Ru (P63/mmc), cleavage fracture on a (0001) plane decorated with Si_Ru substitutional defects, Si coverage 3.95 atoms nm⁻² or 1 per 4 primitive 1×1 cells, no net cell charge, cleavage through a 2.13 Å interlayer gap
functional: r2SCAN
remark: not checked against measurements
change in rigid work of separation per Si atom relative to the pure crystal: -1.15 eV
maximum traction under rigid separation: 36.5 GPa
relative shift of the maximum traction from the pure-crystal value: -7.9 %

amorphous In-Zn-O with In:Zn = 1:3, O atom (bonded to 1 In and 3 Zn; 2.80 Å from the defect) at interstitial H (charge +1; as a hydroxyl; nearest metals Zn at 2.5 Å, Zn at 2.5 Å, Zn at 2.6 Å, Zn at 2.6 Å and Zn at 2.6 Å)
functional: r2SCAN
remark: such values missed their lab check; a learned potential made the glass; includes a lasting rearrangement of the glass; the sign means little, as η is near 1
nuclear quadrupole coupling constant C_Q of ¹⁷O: 1.82 MHz
EFG tensor asymmetry: 0.96

β-Si3N4, B–H complex (B_Si–H_i), net spin moment: 0 μB for charge 0, 1 μB for charge -1, metastable defect configuration for charge -1
functional: HISS
remark: it has rearranged away from the named sites; one charge is never the lowest (negative U)
configuration-coordinate difference ΔQ between the q = 0 and q = -1 equilibrium geometries: 1.69 amu^½ Å
largest atom displacement on changing charge state, 0/-1: 0.82 Å

anion dissociation (SiHCl⁻ → SiCl⁻ + H, gas phase)
functional: ωB97M-V//ωB97X-D3(BJ)
remark: not checked against measurements
reaction energy for dissociation at 0 K: 3.07 eV

flake-C10 adsorbed on Ir(111), flake-C10: two fused rings of six bare carbon atoms
functional: rev-vdW-DF2
shortest C–Ir bond length between adsorbate and surface: 2.00 Å
length of the longest C-C bond within the adsorbed species: 1.52 Å

(001)-oriented CoSi–O–CoSi sandwich with B20-structure leads and 15.6 interlayer atoms per nm², from bottom to top, no twist between close-packed directions
functional: LDA + Landauer transport
remark: the same calculation in r2SCAN missed its lab check on sharp joins of pure metals; an idealized interface; sensitive to the cell, as the crystal has few channels; may not be converged; its magnetic state is unsure; a lower structure may exist
specific resistance of the spin-up channel: 168 fΩ m²
spin-resolved specific resistance (spin down): 271 fΩ m²

RuAl (CsCl structure) Σ3 (111)[1-10] STGB containing Si substituted for Ru, 1.62 at/nm² of solute
functional: r²SCAN + Landauer transport
remark: this method missed its lab check on pure metals' clean boundaries; may not be converged
ΔγGB (specific resistance change from the clean GB): 0.43 fΩ m²
specific resistance: 1.93 fΩ m²
mean electron reflectance: 72.8 %
Landauer conductance per unit area: 0.3774 ×10¹⁵ S/m²

α-quartz SiO2 (P3221), P–H complex (P_Si–H_i), charge -1, spin 1/2, about C1 symmetry, nucleus: H with 1 P at 1.44 Å, part of the defect, 1.44 Å from the atom with the most spin
functional: r²SCAN on HSE06 geometries
remark: this charge is never the stable one
A_iso(¹H): 178 MHz
¹H dipolar hyperfine coupling T (A∥ = a_iso + 2T): 5.19 MHz
N↑ − N↓ in the atom's Voronoi cell: 0.128 electrons

interstitial hydrogen in amorphous indium gallium zinc oxide (In:Ga:Zn = 3:1:1), 168-atom model no. 6, EF = E_CBM, chemical potential from ½H2
functional: HSE06
remark: a learned potential made the glass; the activation energy is too high, to judge by measurements
E_f + Em (lowest formation energy, long-range migration barrier), q = +1: 0.17 eV

threefold-coordinated Si atom with one dangling bond and three O neighbours, near the interface between SiO2 and Si0.5Ge0.5(001) strained to the Si lattice, distance from interface 2 into the amorphous SiO2: 3.2 Å
functional: r2SCAN
remark: one site in one model; the same calculation in HSE06 missed its lab check
effective electron correlation energy, U_eff, of the defect in charge state 0: 1.51 eV

reactant complex of the gas-phase reaction CH3C(O)OH + SiH(OSiH3)3 → H2 + Si(OSiH3)3(OC(O)(CH3)), singlet; second reactant: a molecular model of a hydride; surface modeled: silica
functional: ωB97X-D3(BJ)
ΔS(298 K, 1 bar) relative to separated reactants: -160.1 J/(mol K)
q_Hirshfeld (first reactant fragment): 0.03 e

a-HfO2 (6.7 OH/nm²), tricarbonyl(trimethylenemethane)ruthenium adsorbed on a full inhibitor layer of trimethoxy(propyl)silane (bound by Si(nPr)(OMe)3 + H* → SiC5H13O2* + CH4O; 2.5 per nm²), less one molecule per cell,, cell footprint 1.19 nm², gas pressure set to 10 Pa
functional: transition-state theory on ωB97M-V//r²SCAN+rVV10
remark: not checked against measurements; one patch of a glass that a learned potential made; with estimated vibrations
log10 θ_mol,eq (fractional, non-reactive) at 250 °C: -7.4

gaseous Re(OH)3, name: trihydroxorhenium
functional: binary-encounter-Bethe (BEB) theory on Hartree-Fock orbitals with an ωB97M-V threshold
remark: not checked against measurements; Hartree-Fock's electronic state may differ from DFT's
electron-impact TICS at 50 eV: 9.12 Å²
electron-impact TICS at 70 eV: 9.98 Å²
electron-impact TICS at 100 eV: 10.1 Å²
electron-impact TICS at 200 eV: 8.54 Å²
electron-impact TICS at 500 eV: 5.29 Å²
electron-impact TICS at 1000 eV: 3.28 Å²

amorphous In-Zn-O with In:Zn = 1:1, O atom (bonded to 4 In; 3.58 Å from the defect) at an O vacancy holding one H (charge -1; as H on metal; the missing O was bonded to 4 In; nearest metals In at 1.9 Å, In at 2.1 Å, In at 2.3 Å, In at 2.6 Å and Zn at 3.1 Å)
functional: r2SCAN
remark: such values missed their lab check; a learned potential made the glass; it may ionize in a larger cell; metals trap two of the electrons, and in HSE06 such forms are almost never as stable as charge +1
nuclear quadrupole coupling constant C_Q of ¹⁷O: 3.25 MHz
EFG tensor asymmetry: 0.44

gas-phase reaction TiHCl3 → TiCl2 + HCl
functional: PBE0-D3(BJ)
magnitude of the imaginary frequency at the transition state: 427 1/cm
r‡(Ti···H), breaking: 2.401 Å
r‡(Ti···Cl), breaking: 2.495 Å
d(Cl-H) of the forming bond in the transition state: 1.321 Å

single Rh atom on freestanding pristine monolayer 1T-PtSe2
functional: rev-vdW-DF2 on r²SCAN+rVV10 geometries
remark: not checked against measurements; may not be converged
activation energy for penetration of the sheet from its lowest-energy site: 1.44 eV

single gas-phase pair of neutral Sn and Te atoms, classical trajectories on the repulsive branch of the lowest potential curve found, Te impinging on stationary Sn, laboratory impact energy
functional: scalar-relativistic r²SCAN
remark: not checked against measurements
nuclear stopping power per unit atomic number density at 207 eV: 584 eV Å²
nuclear stopping power per unit atomic number density at 622 eV: 1140 eV Å²
nuclear stopping power per unit atomic number density at 2075 eV: 2170 eV Å²
nuclear stopping power per unit atomic number density at 6225 eV: 3500 eV Å²

aqueous In(OH)F(H2O)-OIn(OH)2(H2O) + HCl reaction (In–O cleavage, In2O3 cluster model), 3 additional H2O treated explicitly, pre-associated etchant at 1 mol dm⁻³, initial addition of the new group to the metal as an alternative to the lowest route found
functional: ωB97M-V/SMD//B3LYP-D4
remark: this method missed its lab check; the metal has fewer neighbors than in many solids, so may react far more easily than its film; the metal may hold too few waters; ωB97M-V's barriers on metals are below measured ones; forms with a further bridge, which can be much lower, were left out
effective activation Gibbs energy at 25 °C (maximum rise above the lowest preceding minimum, reactants included): 48.0 kJ mol⁻¹

gas-phase dissociative ionization e⁻ + NC4H8 → C4H7N⁺ (SMILES C1=NCCC1) + H + 2 e⁻, parent molecule: the neutral radical of the pyrrolidino ligand
functional: B2GP-PLYP-D3(BJ)//ωB97X-D3(BJ)
remark: not checked against measurements
thermochemical onset at 0 K: 10.34 eV

N_O in amorphous In-Ga-Zn-O (In:Ga:Zn = 1:4:1), O site with Ga–O = 1.82 Å, Zn–O = 1.96 Å and In–O = 2.08 Å before defect formation
functional: HSE06
remark: a learned potential made the glass; not checked against measurements, and a related check on crystals missed; a single hole may be bound too weakly; one site in one model
(+/0) charge transition level below the CBM: 1.47 eV
(0/-) charge transition level below the CBM: 0.53 eV
(+/0) charge transition level above the VBM: 1.29 eV
(0/-) charge transition level above the VBM: 2.23 eV

4-layer stack of H-MoTe2 in AbA CaC AcA CbC stacking, stacking listed bottom to top, anions in uppercase
functional: optB86b-vdW
remark: not checked against measurements
vertical distance between the adjacent surface atomic planes of layers 1 and 2, counted from the bottom: 3.451 Å
vertical distance between the adjacent surface atomic planes of layers 2 and 3, counted from the bottom: 3.413 Å
vertical distance between the adjacent surface atomic planes of layers 3 and 4, counted from the bottom: 3.451 Å

the gas-phase dissociation Ta(O)H(OiPr)2 → TaH(OiPr)2 + O
functional: ωB97M-V//ωB97X-D3(BJ)
remark: not checked against measurements; a ground state's spin is unsure
BDE(0 K): 8.35 eV

gas-phase dissociation HfCl3(NMe2) → HfCl3 + NMe2
functional: PBE0-D3(BJ)//ωB97X-D3(BJ)
remark: not checked against measurements
BDE(0 K): 4.10 eV

SiHF3(ads) → SiF3(ads) + H(ads) on Si-terminated CoSi2(111)
functional: harmonic transition-state theory on RPBE//rev-vdW-DF2
remark: DFT didn't follow the whole path
log10 of the forward rate constant in s⁻¹ at 200 °C: 4.6
log10 of the forward rate constant in s⁻¹ at 300 °C: 5.9
log10 of the forward rate constant in s⁻¹ at 400 °C: 6.8
log₁₀(k_−1/s⁻¹), reverse step, per site with θ = 1 for each reacting adsorbate, T = 300 °C: 0.8
log₁₀ of the surface reaction probability per collision from the gas phase at 300 °C: -10.3